1. AgGaS2 (P3m1), -1.5% uniaxial strain along [11-20]: DFT-PBEsol strain energy per atom 1.062 meV atom⁻¹, tension-positive uniaxial stress -1.224 GPa
2. Mo7Ta (P4/mmm), -1.6% uniaxial strain along [110]: SevenNet-0 (machine-learned potential) strain energy per atom 1.611 meV atom⁻¹, tension-positive uniaxial stress -1.963 GPa
3. BaSrAgBi (F-43m), +2% biaxial strain in the (111) plane, other dimensions held: r²SCAN0 strain energy per atom 4.967 meV atom⁻¹, average in-plane stress (σxx + σyy)/2 (tensile > 0) 1.345 GPa
4. L12 Ni3Pt, +1.5% uniaxial strain along [110]: MEAM (force field) strain energy per atom 1.901 meV atom⁻¹, tension-positive uniaxial stress 3.309 GPa
5. SiGeO4 (I-4), +1.8% shear strain between [100] and [001]: DFT-PBEsol strain energy per atom 0.347 meV atom⁻¹, shear component of the stress tensor 0.385 GPa
6. Ta2Sr2O7 (Cmc21), +3% biaxial strain in the (001) plane: SevenNet-l3i5 (machine-learned potential) (remark: doubtful) strain energy per atom 21.08 meV atom⁻¹, average in-plane stress (σxx + σyy)/2 (tensile > 0) 7.555 GPa
7. GaInO3 (P61), -1% uniaxial strain along [0001]: DFT-PBEsol strain energy per atom 0.415 meV atom⁻¹, tension-positive uniaxial stress -0.737 GPa
8. Cs2CoSeSF (Cm), +2% uniaxial strain along [11-20], other dimensions held: DFT-PBEsol strain energy per atom 2.520 meV atom⁻¹, tension-positive uniaxial stress 1.768 GPa
9. Ga4CdSb4Se (R3m), +1.6% biaxial strain in the (0001) plane, other dimensions held: N12 strain energy per atom 4.682 meV atom⁻¹, average in-plane stress (σxx + σyy)/2 (tensile > 0) 1.783 GPa
10. BaAs2O6 (C2/c), -1.5% uniaxial strain along [001]: SevenNet-0+D3(BJ) (machine-learned potential) strain energy per atom 1.150 meV atom⁻¹, tension-positive uniaxial stress -1.746 GPa
11. ZnHg2CdTe4 (I-4), +1.6% biaxial strain in the (001) plane, other dimensions held: DFT-PBEsol strain energy per atom 4.354 meV atom⁻¹, average in-plane stress (σxx + σyy)/2 (tensile > 0) 1.375 GPa
12. HfRb4Se4 (I-42m), +1.5% biaxial strain in the (001) plane: MACE-MPA-0 (machine-learned potential) strain energy per atom 1.889 meV atom⁻¹, average in-plane stress (σxx + σyy)/2 (tensile > 0) 0.396 GPa
13. Ti2ZrN3 (I4/mmm), -2.25% uniaxial strain along [110]: BLYP (remark: doubtful) strain energy per atom 7.870 meV atom⁻¹
14. monoclinic AlNbO4 (C2/m), +1.5% shear strain between [100] and [010]: DFT (r2SCAN) strain energy per atom 0.528 meV atom⁻¹, shear component of the stress tensor 0.960 GPa
15. Bi2InAlSc8N4 (Imm2), +1% biaxial strain in the (001) plane: PET-OMAD-S (machine-learned potential) strain energy per atom 2.094 meV atom⁻¹, average in-plane stress (σxx + σyy)/2 (tensile > 0) 1.956 GPa
16. BiIn2S4 (Imma), +4.5% uniaxial strain along [010], other dimensions held: PET-MAD-S 1.6 (machine-learned potential) (remark: doubtful: it relaxed to a cell whose proportions differ from the given one's by over 8%) strain energy per atom 14.93 meV atom⁻¹, tension-positive uniaxial stress 4.005 GPa
17. Zr2RuGe2 (P4/mbm), -0.5% uniaxial strain along [110]: MACE-MPA-0 (machine-learned potential) (remark: doubtful: it relaxed to a cell whose proportions differ from the given one's by over 8%) strain energy per atom 0.256 meV atom⁻¹, tension-positive uniaxial stress -0.954 GPa
18. ScSi2 (Cmcm), +4.5% shear strain between [010] and [100]: PET-MAD-S 1.6 (machine-learned potential) strain energy per atom 10.50 meV atom⁻¹, shear component of the stress tensor 4.357 GPa
19. C13H11Br2N2Sb (Cm), -1% biaxial strain in the (001) plane: PET-MAD-S 1.6 (machine-learned potential) strain energy per atom 0.100 meV atom⁻¹, average in-plane stress (σxx + σyy)/2 (tensile > 0) -0.117 GPa
20. MoSe2 (C2/m), +2.25% biaxial strain in the (100) plane, other dimensions held: DFT (LDA) strain energy per atom 15.08 meV atom⁻¹, average in-plane stress (σxx + σyy)/2 (tensile > 0) 5.103 GPa
21. HfAu3NaTe4 (P-43m), +3.6% biaxial strain in the (001) plane, other dimensions held: PET-MAD-S 1.6+D3(BJ) (machine-learned potential) strain energy per atom 21.23 meV atom⁻¹, average in-plane stress (σxx + σyy)/2 (tensile > 0) 2.765 GPa
22. HgCdSeTe (Pmm2), +2% biaxial strain in the (010) plane: LAK strain energy per atom 5.456 meV atom⁻¹, average in-plane stress (σxx + σyy)/2 (tensile > 0) 1.230 GPa
23. chalcopyrite InAgSe2 (I-42d), -0.5% biaxial strain in the (110) plane: DFT (LDA) strain energy per atom 0.310 meV atom⁻¹, average in-plane stress (σxx + σyy)/2 (tensile > 0) -0.366 GPa
24. Ag2O3 (Fdd2), +1.12% shear strain between [010] and [001]: DFT (r2SCAN) strain energy per atom 0.265 meV atom⁻¹, shear component of the stress tensor 0.604 GPa
25. CuAg8 (C2/m), +4.5% biaxial strain in the (100) plane: PET-OMat-S (machine-learned potential) strain energy per atom 24.67 meV atom⁻¹, average in-plane stress (σxx + σyy)/2 (tensile > 0) 4.708 GPa
26. SnGe3O8 (C2/m), +2% uniaxial strain along [100]: PET-OMAD-S+D3(BJ) (machine-learned potential) strain energy per atom 1.945 meV atom⁻¹, tension-positive uniaxial stress 3.239 GPa
27. Ca4Sn2S3O5 (Pm), +0.5% biaxial strain in the (001) plane: DFT-PBEsol strain energy per atom 0.303 meV atom⁻¹, average in-plane stress (σxx + σyy)/2 (tensile > 0) 0.723 GPa
28. gray As, +3% uniaxial strain along [11-20]: DFT (LDA) strain energy per atom 6.644 meV atom⁻¹, tension-positive uniaxial stress 3.465 GPa
29. Hf3TiC2S2 (P-3m1), -1.2% biaxial strain in the (0001) plane: DFT (r2SCAN) (remark: doubtful) strain energy per atom 5.080 meV atom⁻¹
30. L12 Pt3Fe (Pm-3m), -1.6% biaxial strain in the (001) plane: SevenNet-0 (machine-learned potential) (remark: not the ground state) strain energy per atom 4.507 meV atom⁻¹, average in-plane stress (σxx + σyy)/2 (tensile > 0) -3.256 GPa
31. Zr2Cu4Te5S (Cm), +3% biaxial strain in the (001) plane: DFT-PBEsol strain energy per atom 12.02 meV atom⁻¹, average in-plane stress (σxx + σyy)/2 (tensile > 0) 2.591 GPa
32. Ga3B3As4Bi2 (P3m1), +4.5% uniaxial strain along [11-20]: DFT (r2SCAN) strain energy per atom 15.97 meV atom⁻¹, tension-positive uniaxial stress 5.465 GPa